{"formula": "Ti₄CoSn", "sg": "P4/mcc, No. 124", "case": "(101) facet, slab thickness = 4.0 Å", "xc": "r²SCAN+rVV10", "work function φ [eV]": 4.21}
{"formula": "Ba₂CdP₂", "sg": "Ibam, No. 72", "xc": "DFT-r2SCAN", "enthalpy of formation [eV atom⁻¹]": -1.03}
{"formula": "CdZnGe2As4", "sg": "I-4", "xc": "DFT-PBEsol", "V/N [A^3/atom]": 23.7}
{"formula": "Mn2Fe5Co", "sg": "R3m", "xc": "DFT-PBEsol", "enthalpy of formation [eV atom⁻¹]": 0.04}